Simulation summary

We ran SOGGA on Mn2Co3Al (P-3m1) and found that its calculated band gap is 0.00 eV.
When HgBe₃S₃Se (Pmm2, No. 25) is calculated with B3PW91, the calculated band gap is 3.17 eV.
When Fe₃PtNi₄ (C2/m, No. 12) (-4.5% equibiaxial strain in (010)) is calculated with LDA, the calculated band gap is 0.00 eV.
When V₄S₂Te₃Se₃ (Pm, No. 6) is calculated with HISS, the calculated band gap is 0.00 eV.
We ran r2SCAN on Y2Cu2S5 (P42/m) and found that its calculated band gap is 0.00 eV.
When Ge₂Sn₄Se₅Te (P3m1, No. 156) (sheared by +3% between the [1-100] and [11-20] axes) is calculated with r2SCAN, the calculated band gap is 0.16 eV.
When Sb4MnSe8 (R-3m) is calculated with HSEsol, the calculated band gap is 0.00 eV.
We ran PBE0 on Ca₂PH (P4/nmm, No. 129) and found that its calculated band gap is 2.34 eV.